Simulation summary

According to PBE, the (10$\bar{1}$0) facet of Na-Li-Sn compound Na$_2$LiSn (P6$_3$/mmc) (film 4.3 angstroms in thickness) has a specific surface energy of 0.44 J m⁻².

According to EAM (force field), the (110) facet of Fe-Co-Cu compound Fe$_2$CoCu (Pmmm) (film 6.2 angstroms in thickness) has a specific surface energy of 1.50 J m⁻².

At the revPBE level, the (10$\bar{1}$0) facet of hafnium tantalum carbide HfTa$_2$C$_3$ (P$\bar{3}$m1) (film 5.5 angstroms in thickness) (remark: doubtful: it includes the strain energy of another functional's geometry) shows a specific surface energy of 3.74 J m⁻².

According to PBEsol, a VCrAs2(010) slab (#26) (18.5 Å film) has a specific surface energy of 2.44 J m⁻².

At the PBEsol+U level, the (001) surface of alpha-NaVO3 (C2/c) (11.1 Å film) (remark: doubtful: it includes the strain energy of another functional's geometry) shows a specific surface energy of 0.51 J m⁻².

According to PBE, the (11-20) surface of Si3CGe2 (P3m1) (3.6 Å film) (remark: doubtful: it includes the strain energy of another functional's geometry) has a specific surface energy of 0.43 J m⁻².

According to PBEsol, the (110) facet of gamma-Ni (film 3.7 angstroms in thickness) has a specific surface energy of 2.66 J m⁻². In the lab, Ni (Fm-3m) shows a mean surface energy of 2.28 J/m² (crystal-vapor).

At the CHGNet 0.3.0 (machine-learned potential) level, the (10$\bar{1}$0) facet of NiAs-type NiTe (P6$_3$/mmc) (film 3.4 angstroms in thickness) shows a specific surface energy of 0.51 J m⁻².